Calculated properties

ordered NaIn₀.₅Ga₀.₅S₂ in #82; MACE-MPA-0 (machine-learned potential); enthalpy of formation: -0.93 eV/atom
Na4AuI2Cl in P2/m; DFT (r2SCAN); enthalpy of formation: -1.32 eV/atom
ordered Hf₀.₅Zr₁.₅CN in #47; rev-vdW-DF2 (remark: doubtful: it includes the strain energy of another functional's geometry); enthalpy of formation: -1.60 eV/atom
NbZn₂Ag in #123; DFT (r2SCAN); enthalpy of formation: -0.09 eV/atom
Pb₂PtS₆ in #12; r2SCAN+rVV10; enthalpy of formation: -0.31 eV/atom
HgPdAu₆ in #139; PET-MAD-S 1.6 (machine-learned potential); enthalpy of formation: -0.05 eV/atom
AgBC₄P₂N₂ in #35; DFT (r2SCAN); enthalpy of formation: 0.57 eV/atom
MgS₂O₆ in #146; rVV10; enthalpy of formation: -1.62 eV/atom
KMgCdInSe₂S₂ in #5; DFT (LDA); enthalpy of formation: -0.88 eV/atom
ordered Na₀.₅Rb₀.₅BiS₂ in #5; optB86b-vdW (remark: doubtful: it includes the strain energy of another functional's geometry); enthalpy of formation: -0.81 eV/atom
ordered Ta₀.₅Nb₁.₅Au in #38; PET-OMAD-S (machine-learned potential); enthalpy of formation: -0.12 eV/atom
LaGaSe₂ in #11; DFT (r2SCAN); enthalpy of formation: -1.57 eV/atom